| crystal | symmetry | case | method | remark | result |
|---|---|---|---|---|---|
| Ba2ScO3F | P4/nmm | - | DSH | - | calculated band gap 6.48 eV |
| Pd2AgAs | Fm-3m | - | HSE06 | - | formation energy -0.27 eV per atom |
| ZnSiAs2 | R3m | +2% biaxial strain in the (11-20) plane, other dimensions held | WC | - | density of states within about 0.2 eV of the Fermi level 0.153 states/eV per atom; mean Fermi velocity 4.174 10⁵ m/s |
| KLiO | Cmce | +2.25% shear strain between [100] and [010] | HSE06 | - | calculated smallest direct gap 4.129 eV |
| Sn2MnTe4 | C2/m | - | HISS | doubtful: it relaxed to a cell whose proportions differ from the given one's by over 8% | magnetic moment 0.71 μB per atom |
| Sc6BiSb3Te2 | C2 | - | r2SCAN | - | mean distance from Sb to its 6 nearest neighbours 2.923 Å; mean distance from Bi to its 6 nearest neighbours 2.974 Å |
| Mg3Zn2S2SeTe2 | Cm | - | LDA+U | doubtful | hole mass (harmonic mean over directions) 0.623 m_e |
| Ta2Ti3Mn | R-3m | - | r2SCAN | - | density 9.711 g/cm³; mean distance to the nearest neighbour 2.572 Å; lattice constant a 5.385 Å; lattice constant c 11.45 Å; mean distance from the Ti site to its 6 nearest neighbours 2.615 Å |
| CuIr3 | Cmmm | +1.2% uniaxial strain along [100] | HSE06 | - | calculated band gap 0.00 eV |
| BaSr2Ga | P4/mmm | - | MACE-MPA-0 (machine-learned potential) | - | volume 42.9 Å³ per atom |
| Ga3AlP2Sb2 | Cmm2 | +3% uniaxial strain along [001] | HSE06 | - | lattice constant a 8.124 Å; lattice constant b 8.127 Å; lattice constant c 6.000 Å; density 4.540 g/cm³; mean distance to the nearest neighbour 2.479 Å; shortest distance from P to its first shell of neighbours 2.427 Å |
| Cs2RuBrCl5 | I4mm | - | HSE12s | - | magnetic moment 0.22 μB per atom |